Computed values

the study of doping limits (r2SCAN, against HSE06's band edges) gives monazite-type NdAsO4 an n-type pinning energy below the CBM of 1.25 eV, a p-type pinning level E_pin − E_VBM of 1.68 eV and a min(n-type doping limit below CBM, p-type doping limit above VBM) of 1.25 eV.
the study of doping limits (r2SCAN+rVV10, against HSE06's band edges) gives tetragonal magnesium cadmium telluride MgCdTe2 (P-4m2, No. 115) an n-type pinning energy below the CBM of 0.04 eV and a p-type pinning level E_pin − E_VBM of 0.12 eV.
the study of doping limits (r2SCAN, against HSE06's band edges) predicts that orthorhombic KClO2 (Cmcm, No. 63) has an n-type pinning energy below the CBM of 2.61 eV and a p-type pinning level E_pin − E_VBM of -0.27 eV.
the study of doping limits (r2SCAN, against HSE06's band edges) predicts that tetragonal rubidium magnesium tin telluride Rb2MgSnTe4 (I-42m, No. 121) has an n-type pinning energy below the CBM of 0.165 eV.
the study of doping limits (r2SCAN, against HSE06's band edges) predicts that ZnCN2 (I-42d) has an n-type pinning energy below the CBM of 0.80 eV and a p-type pinning level E_pin − E_VBM of 1.21 eV.
the study of doping limits (r2SCAN+rVV10, against HSE06's band edges) predicts that monoclinic HgAu2SnSe3S (Cm, No. 8) has an n-type pinning energy below the CBM of 0.71 eV.
the study of doping limits (r2SCAN, against HSE06's band edges) predicts that pyrochlore Tm2Sn2O7 has an n-type pinning energy below the CBM of 0.49 eV and a p-type pinning level E_pin − E_VBM of 1.03 eV.
the study of doping limits (r2SCAN+rVV10, against HSE06's band edges) gives tetragonal barium gold sulfide BaAu2S2 (I41/amd, No. 141) an n-type pinning energy below the CBM of 0.528 eV and a p-type pinning level E_pin − E_VBM of 0.22 eV.
the study of doping limits (r2SCAN, against HSE06's band edges) gives orthorhombic barium thulium telluride BaTm2Te4 (Pnma, No. 62) an n-type pinning energy below the CBM of -0.87 eV and a p-type pinning level E_pin − E_VBM of -0.58 eV.
the study of doping limits (r2SCAN, against HSE06's band edges) gives trigonal magnesium bismuth antimonide Mg3BiSb (P3m1, No. 156) an n-type pinning energy below the CBM of -0.374 eV.
the study of doping limits (r2SCAN, against HSE06's band edges) predicts that orthorhombic AgTiO(PO4) (Pna21, No. 33) has an n-type pinning energy below the CBM of 1.98 eV and a p-type pinning level E_pin − E_VBM of 1.56 eV.
the study of doping limits (r2SCAN+rVV10, against HSE06's band edges) predicts that trigonal strontium zinc arsenide SrZn2As2 (P-3m1, No. 164) has an n-type pinning energy below the CBM of 0.04 eV and a p-type pinning level E_pin − E_VBM of -0.96 eV.
the study of doping limits (r2SCAN+rVV10, against HSE06's band edges) predicts that rhombohedral CdIn4Sb4S (R3m, No. 160) has an n-type pinning energy below the CBM of -0.17 eV, a p-type pinning level E_pin − E_VBM of -0.32 eV and a min(n-type doping limit below CBM, p-type doping limit above VBM) of -0.32 eV.
the study of doping limits (r2SCAN+rVV10, against HSE06's band edges) predicts that monoclinic Ge3AsP2 (C2/m, No. 12) has an n-type pinning energy below the CBM of 0.14 eV and a p-type pinning level E_pin − E_VBM of -0.30 eV.
the study of doping limits (r2SCAN+rVV10, against HSE06's band edges) predicts that monoclinic rubidium lanthanum iodide RbLaI4 (C2/c, No. 15) has an n-type pinning energy below the CBM of 0.23 eV.
the study of doping limits (r2SCAN+rVV10, against HSE06's band edges) predicts that trigonal Cd2SeS (P3m1, No. 156) has an n-type pinning energy below the CBM of -0.79 eV, a p-type pinning level E_pin − E_VBM of -0.23 eV and a min(n-type doping limit below CBM, p-type doping limit above VBM) of -0.79 eV.
the study of doping limits (r2SCAN, against HSE06's band edges) gives tetragonal Zn2TiO4 an n-type pinning energy below the CBM of 0.48 eV and a p-type pinning level E_pin − E_VBM of 1.96 eV.
the study of doping limits (r2SCAN+rVV10, against HSE06's band edges) predicts that rhombohedral RbBS2 (R-3c, No. 167) has an n-type pinning energy below the CBM of 0.87 eV.
the study of doping limits (r2SCAN, against HSE06's band edges) gives monoclinic Sm2(CN2)3 (C2/m, No. 12) an n-type pinning energy below the CBM of -0.40 eV, a p-type pinning level E_pin − E_VBM of 1.25 eV and a max(n-type doping limit below CBM, p-type doping limit above VBM) of 1.25 eV.
the study of doping limits (r2SCAN+rVV10, against HSE06's band edges) predicts that monoclinic SbAs3Te6 (P21/m, No. 11) has an n-type pinning energy below the CBM of 0.25 eV, a p-type pinning level E_pin − E_VBM of -0.06 eV and a min(n-type doping limit below CBM, p-type doping limit above VBM) of -0.06 eV.
the study of doping limits (r2SCAN+rVV10, against HSE06's band edges) predicts that triclinic cesium tin sulfide CsSnS3 (P-1, No. 2) has an n-type pinning energy below the CBM of 0.209 eV.
the study of doping limits (r2SCAN+rVV10, against HSE06's band edges) gives monoclinic Pb4SeCl6 (Cm, No. 8) an n-type pinning energy below the CBM of 1.03 eV and a p-type pinning level E_pin − E_VBM of 1.35 eV.
the study of doping limits (r2SCAN, against HSE06's band edges) gives Sr4Al6O13 (I-43m) an n-type pinning energy below the CBM of -0.86 eV.
the study of doping limits (r2SCAN, against HSE06's band edges) predicts that tetragonal Ca3BN3 (P4/mmm, No. 123) has an n-type pinning energy below the CBM of -0.76 eV, a p-type pinning level E_pin − E_VBM of -0.01 eV and a max(n-type doping limit below CBM, p-type doping limit above VBM) of -0.01 eV.